Ni4RhCoLu6 [No. 139] was studied in DFT-PBEsol, where its enthalpy of mixing ΔH_mix from the P4/mmm end members Lu3RhNi2 and Lu3CoNi2 equals 5.205 meV per atom, its Hill-averaged Poisson ratio equals 0.320, its longitudinal sound velocity vl (polycrystalline) equals 3.841 km/s, its S-wave velocity of the polycrystalline material equals 1.978 km/s and its ΘD (elastic) equals 255.3 K.